| crystal | space group | system | functional | remark | ω_max(Γ) [cm^-1] |
|---|---|---|---|---|---|
| PbZrO3 | P21/m | at 12 GPa | r²SCAN | without LO-TO splitting | 691 |
| Hf3GeSn2 | P3m1 | on the lattice of Pb3GeSn2 | r²SCAN | doubtful: a control may not isolate what it is meant to, or may not be quite as described; without LO-TO splitting | 198 |
| Ga4S4TeSe | Imm2 | - | r²SCAN | without LO-TO splitting | 390 |
| Ta5Pt | Cmmm | on the lattice of V5Pt | HSE06 | without LO-TO splitting | 285 |
| Cu2ZnSiS2Te2 | C2 | ε_biax = -0.75% in the (001) plane | PBEsol | without LO-TO splitting | 460 |
| Au4In7Pd | P-43m | - | r²SCAN | without LO-TO splitting | 157 |
| NbRhPb | F-43m | - | HSE06 | without LO-TO splitting | 212 |
| Zr3SSe5 | P3m1 | ε_biax = +2% in the (0001) plane | HSE06+D3(BJ) | without LO-TO splitting | 318 |
| Mg2GaPN4 | Pmn21 | - | r2SCAN+D3(BJ) | without LO-TO splitting | 946 |
| Ti8Mo2NiPt | I4/mmm | biaxially strained by +1.5% in the (100) plane, cell otherwise fixed | PET-OMAD-S (machine-learned potential) | without LO-TO splitting | 267 |
| Rb2TeBr6 | I4/m | - | PBEsol | without LO-TO splitting | 194 |
| KLiSnS2 | C2/m | at 1 GPa | r²SCAN | without LO-TO splitting | 471 |